Computed values

Formula; System; Method; Remark; Interatomic distance between the newly bonded O and H atoms in the product [Å]
amorphous SiO2 with a surface OH concentration of 4.1 × 10¹⁴ cm⁻²; "etch step (*O)SiF3 + MeOH(g) → *OH + SiF3(OCH3)(g) (MeOH breaking the last Si-O back bond; once the site has reacted with 2 HF), Si site, reactant r(Si-F) = 1.56, 1.57, 1.57 Å and r(Si-O) = 1.60 Å, rupture of the 1.60 Å bond, A_cell = 1.45 nm²"; r²SCAN+rVV10; "one patch of a glass that a learned potential made; one site of one small amorphous model; the surface is metastable, as it has a lower form"; 0.98